{"compound": "orthorhombic AgAsO₂", "space_group": "Pbca, #61", "system": "carriers: holes", "method": "HSE06 with spin-orbit coupling where it matters, at 300 K", "density-of-states mass of the holes in HSE06 [mₑ]": 9.53}
{"compound": "trigonal AlGeP", "space_group": "P3m1, #156", "method": "HSE06 with spin-orbit coupling where it matters, at 300 K", "density-of-states mass of the holes in HSE06 [mₑ]": 0.46}
{"compound": "Sb4Te3Se3", "space_group": "Cm", "method": "HSE06 with spin-orbit coupling where it matters, at 300 K", "density-of-states mass of the holes in HSE06 [mₑ]": 0.29}
{"compound": "trigonal InGeSe₃", "space_group": "P3̄1m, #162", "method": "HSE06 with spin-orbit coupling where it matters, at 300 K", "density-of-states mass of the holes in HSE06 [mₑ]": 3.04}
{"compound": "tetragonal AgAl₃As₂Te₂", "space_group": "P4̄m2, #115", "method": "HSE06 with spin-orbit coupling where it matters, at 300 K", "density-of-states mass of the holes in HSE06 [mₑ]": 1.14}
{"compound": "monoclinic Cd₃SbI₂Cl", "space_group": "Pm, #6", "method": "HSE06", "density-of-states mass of the holes in HSE06 [mₑ]": 0.69, "density-of-states mass of the electrons in HSE06 [mₑ]": 0.20, "complexity factor of the holes in HSE06": 2.6, "hole mass in HSE06, in the lightest direction [mₑ]": 0.14, "hole mass in HSE06, in the heaviest direction [mₑ]": 3.40, "least vertical distance from the holes' band to the next, near its edge, in HSE06 [eV]": 0.47}
{"compound": "Ba2OTe", "space_group": "P4/nmm", "method": "HSE06 with spin-orbit coupling where it matters, at 300 K", "density-of-states mass of the holes in HSE06 [mₑ]": 1.41, "density-of-states mass of the electrons in HSE06 [mₑ]": 0.43}
{"compound": "trigonal ordered ZnSe₀.₈S₀.₂", "space_group": "P3m1, #156", "method": "HSE06 with spin-orbit coupling where it matters, at 300 K", "density-of-states mass of the holes in HSE06 [mₑ]": 0.60}